With GGA-PBEsol, we obtain for RhAlLi$_2$O$_4$ (P2/m) a lowest optical phonon at the zone centre (negative if imaginary) of 170.1 cm⁻¹.
Calculations on Ga$_2$Li$_2$ScCa (P$\bar{3}$m1) with BEEF-vdW (remark: doubtful: the pseudopotential, basis or grid may have caused an error) yield a lowest optical phonon at the zone centre (negative if imaginary) of 97.18 cm⁻¹.
Calculations on Ta$_3$C$_2$S (P6$_3$/mmc) with MACE-MPA-0 (machine-learned potential) yield a lowest optical phonon at the zone centre (negative if imaginary) of 34.97 cm⁻¹.
Calculations on ZnCoSr$_2$O$_2$Se$_2$ (P3m1) with HSE (remark: not the ground state) yield a lowest optical phonon at the zone centre (negative if imaginary) of 53.80 cm⁻¹.
With GGA-PBEsol, we obtain for SrN$_6$ (Fddd) a lowest optical phonon at the zone centre (negative if imaginary) of 57.59 cm⁻¹.
With r²SCAN, we obtain for Mg2ZnO3 (Cc) a lowest optical phonon at the zone centre (negative if imaginary) of 119.0 cm⁻¹, a mean electronic relative permittivity of 3.213 and a long-wavelength refractive index (mean over directions) of 1.793.
Calculations on aluminum tetraoxycarbide (Cmc2$_1$) (+2% uniaxial strain along [010], other dimensions held) with r2SCAN+D3(BJ)-ATM yield a lowest optical phonon at the zone centre (negative if imaginary) of 157.5 cm⁻¹, a mean electronic relative permittivity of 3.139 and a long-wavelength refractive index (mean over directions) of 1.772. Measurements on unstrained Al4CO4 (orthorhombic) find a refractive index of 1.985 (at 589 nm, least principal value).
With CAM-B3LYP, we obtain for ilmenite-type calcium tin oxide (-3% uniaxial strain along [11-20], other dimensions held) a lowest optical phonon at the zone centre (negative if imaginary) of 163.9 cm⁻¹.
Calculations on La2GeSi (Amm2) with GGA-PBEsol yield a lowest optical phonon at the zone centre (negative if imaginary) of 105.7 cm⁻¹, an electron-phonon coupling constant λ of 0.412 and an electrons' mean free path at 300 K of 3.750 nm.
Calculations on HgBeS$_2$ (Pmc2$_1$) with HSE yield a lowest optical phonon at the zone centre (negative if imaginary) of 32.51 cm⁻¹.
Calculations on PdFe$_4$Cr (F$\bar{4}$3m) with r²SCAN yield a lowest optical phonon at the zone centre (negative if imaginary) of 107.7 cm⁻¹.
Calculations on Sn$_2$CaAs (P4/mmm) with SOGGA yield a lowest optical phonon at the zone centre (negative if imaginary) of 57.21 cm⁻¹.